Crystal & Symmetry & Case & Method & Remark & Specific surface energy [J/m²] & experiment \\
\hline
zinc-blende HgSe & - & (110) face, 8.9 Å thick & PET-MAD-S 1.6 (machine-learned potential) & - & 0.20 & - \\
Ag2S & Cmcm & (010) surface, 10.4 Å film & PET-OMAD-S (machine-learned potential) & - & 0.22 & - \\
BeSnAs2 & R3m & (11-20) surface, 6.0 Å film & MACE-MPA-0+D3(BJ) (machine-learned potential) & - & 0.82 & - \\
ThNi & Pnma & (100) surface, 20.8 Å film & PET-OMat-S (machine-learned potential) & - & 1.39 & - \\
monoclinic ZrO2 & P21/c & (010) surface, 7.8 Å film & DFT-PBEsol & - & 2.46 & ZrO2 (monoclinic, P21/c): mean surface energy 1.9 J/m² (surface enthalpy, derived from experimental data) \\
yttrium oxide (Y$_2$O$_3$) & #167 & (0001) face, 5.1 Å thick & PW91 & doubtful: it includes the strain energy of another functional's geometry & 1.28 & Y2O3 (cubic, Ia-3): mean surface energy 1.66 J/m² (surface enthalpy) \\
Au-Cu-Al compound AuCu$_4$Al$_5$ & #8 & (010) face, 4.1 Å thick & DFT-PBEsol & - & 1.33 & - \\
zinc-blende GaN & F-43m & (110) surface, 9.5 Å film & DFT-PBE & doubtful: it includes the strain energy of another functional's geometry & 1.90 & - \\
Zn$_2$Li$_3$SbO$_6$ & #12 & (010) face, 13.4 Å thick & PET-MAD-S 1.6+D3(BJ) (machine-learned potential) & - & 1.40 & - \\
wurtzite InN & - & (10-10) face, 12.3 Å thick & PET-OMAD-S (machine-learned potential) & - & 1.33 & - \\
W-Mo compound WMo & #67 & (010) face, 8.9 Å thick & PET-OMat-S (machine-learned potential) & - & 2.99 & - \\
zinc-blende GaAs & #216 & (110) face, 6.0 Å thick & SevenNet-l3i5+D3(BJ) (machine-learned potential) & - & 0.84 & surface energy 0.76 J/m² ((110) face, fracture surface energy) \\
InGa2PSb2 & I-4m2 & (100) surface, 6.4 Å film & PET-OMat-S (machine-learned potential) & - & 0.43 & - \\
Zn3SSeTe(010) slab & Cm & d_slab = 8.2 Å & DFT (LDA) & doubtful: it includes the strain energy of another functional's geometry & 0.53 & - \\
gallium aluminum antimonide (Ga$_4$AlSb$_5$) & #160 & (11-20) face, 8.7 Å thick & DFT-PBE & doubtful: it includes the strain energy of another functional's geometry & 0.48 & - \\
anatase HfO$_2$ & - & (001) face, 10.6 Å thick & MACE-MPA-0 (machine-learned potential) & - & 1.24 & - \\
aluminum nitride (AlN) & #225 & (110) face, 7.2 Å thick & SCAN & doubtful: it includes the strain energy of another functional's geometry & 3.62 & - \\
hafnium titanium silicide (HfTiSi$_2$) & #26 & (010) face, 15.4 Å thick & r2SCAN+D3(BJ)-ATM+SOC & doubtful: it includes the strain energy of another functional's geometry & 2.79 & - \\
Ba-Hg-Cd-Sn compound Ba$_4$HgCdSn$_2$ & #166 & (10-10) face, 5.2 Å thick & PET-MAD-S 1.6 (machine-learned potential) & - & 0.51 & - \\
FeCo2 & Cmcm & (001) surface, 10.2 Å film & vdW-DF-cx & doubtful: it includes the strain energy of another functional's geometry & 2.81 & - \\
TiNbO4 & P-421m & (100) surface, 7.0 Å film & MACE-MPA-0 (machine-learned potential) & - & 0.65 & - \\
CuSi$_2$N$_3$ & #36 & (110) face, 9.5 Å thick & PET-MAD-S 1.6 (machine-learned potential) & - & 1.68 & - \\
rock-salt HfN & - & (001) face, 11.3 Å thick & DFT-PBE & - & 1.43 & - \\
magnesium copper phosphide (MgCuP) & #62 & (100) face, 12.9 Å thick & DFT-PBEsol & - & 1.04 & - \\
rutile VO2 & P42/mnm & (100) surface, 6.9 Å film & PET-OMat-S (machine-learned potential) & - & 1.04 & - \\
tantalum vanadium phosphide (TaVP$_2$) & #44 & (100) face, 8.0 Å thick & MACE-MPA-0 (machine-learned potential) & - & 2.33 & - \\
Rh2S3 & R-3c & (0001) surface, 7.9 Å film & LAK & doubtful: it includes the strain energy of another functional's geometry & 0.96 & - \\
hafnon (HfSiO$_4$) & - & (110) face, 4.7 Å thick & MACE-MPA-0 (machine-learned potential) & - & 1.23 & - \\
AuAg & P-6m2 & (11-20) surface, 5.9 Å film & DFT-PBE & - & 0.90 & - \\
B20 CoSi & #198 & (001) face, 4.4 Å thick & DFT-PBE & doubtful: it includes the strain energy of another functional's geometry & 1.86 & - \\
Fe-Pd compound FePd & #187 & (11-20) face, 8.2 Å thick & DFT-PBE & - & 1.53 & - \\
silver copper tin selenide (AgCuSnSe$_3$) & #8 & (010) face, 6.2 Å thick & DFT-PBEsol & - & 0.36 & - \\